Computed values

formula  case  theory  remark  result
Si(OEt)4 adsorbed on hydroxylated monoclinic ZrO2(-111), with 4.5 bridging OH per nm²  0.75 intact molecules per nm²  ωB97M-V//r2SCAN+rVV10  not checked against measurements; a bond of the surface opens  adsorption energy (negative if bound) -2.75 eV
sapphire (aluminum oxide)  (V_O + C_Al) complex, charge 0, spin 1/2, about C1 symmetry, nucleus: C with 2 O at 1.47 Å and 1 Al at 2.23 Å, part of the defect and with the most spin  r2SCAN on HSE06 geometries  this charge is never the stable one; in a test radical the isotropic part was over 25% off the all-electron value  isotropic ¹³C hyperfine coupling a 312 MHz; axial ¹³C hyperfine coupling b (A∥ = a + 2b) 87.0 MHz
AlH2Cp adsorbed on Al/Ni-terminated NiAl(110)  -  rev-vdW-DF2  some starts fell apart, so it may be short-lived  zero-point energy change on adsorption 0.01 eV; net Bader charge on the adsorbate 0.36 e; work function change on adsorption (one adsorbate per 0.94 nm²) -0.54 eV; highest harmonic wavenumber of the adsorbate 3141 cm-1
Mo(110), with half a layer of O in threefold hollows (2×1)  S atom (bonded to H and C, and to 2 Mo of the surface) of intact adsorbed EtSH, coverage 0.89 per nm²  PBEsol ΔSCF on r2SCAN+rVV10 geometries  not checked against measurements; at best metastable, as a reacted form is lower  core-level S 2p3/2 binding-energy shift (relative to S bonded to H and C in gaseous EtSH, after adding the adsorbate-free surface's work function) -0.18 eV